monoclinic In5Bi2 [C2/m] | r2SCAN+rVV10 | volume: 28.2 Å³/atom
hexagonal CrMoN2 [P63/mmc] | DFT (r2SCAN) | volume: 9.5 Å³/atom
monoclinic Cd2PdCl6 [C2/c] | r2SCAN+rVV10 | volume: 25.7 Å³/atom
BaLaGe [P4/nmm] | DFT (r2SCAN) | volume: 35.4 Å³/atom